Calculated properties

compound & space group & functional & result \\
\hline
Li6Br5Cl & C2/m & r2SCAN shifted to the HSE06 gap & refractive index n (λ → ∞) 1.80; high-frequency dielectric constant ε$_∞$ 3.25; real refractive index (589 nm) 1.83; Δn (long-wavelength limit) 0.000; double refraction for 589 nm light 0.000; Abbe number 39 \\
HfNa$_2$Cl$_6$ & No. 148 & r2SCAN+rVV10 shifted to the HSE06 gap & refractive index n (λ → ∞) 1.74; high-frequency dielectric constant ε$_∞$ 3.03; real refractive index (589 nm) 1.77; Δn (long-wavelength limit) 0.012; double refraction for 589 nm light 0.012; Abbe number 33 \\
PaTm$_3$Cs$_3$S$_8$ & No. 166 & r2SCAN+rVV10 shifted to the HSE06 gap & refractive index n (λ → ∞) 2.09; high-frequency dielectric constant ε$_∞$ 4.38; real refractive index (589 nm) 2.21; Δn (long-wavelength limit) 0.089; double refraction for 589 nm light 0.190; E$_{onset}$ (direct absorption, α = 1/μm) 2.12 eV \\
Ga$_2$CdSe$_2$S$_2$ & No. 5 & r2SCAN+rVV10 shifted to the HSE06 gap & refractive index n (λ → ∞) 2.45; high-frequency dielectric constant ε$_∞$ 6.00; real refractive index (589 nm) 2.60; Δn (long-wavelength limit) 0.031; double refraction for 589 nm light 0.037; Abbe number 12 \\